Calculated properties

[HSE06 hybrid DFT] 4H-SiC (P6_3mc, hexagonal), pair made of substitutional Al on the Si site and substitutional Be on the Si site, 4H polytype, charge 0, spin 1/2, on the hexagonal site of Si and the quasi-cubic site of Si, about Cs symmetry, nucleus: C with 1 Be at 1.80 Å and 3 Si at 1.87 to 1.89 Å, 3.16 Å from the atom with the most spin (remark: the ground state is unsure; may be spin-contaminated; rough, as it's sensitive to the k-mesh): isotropic ¹³C hyperfine coupling a = 18.3 MHz, axial ¹³C hyperfine coupling b (A∥ = a + 2b) = 7.10 MHz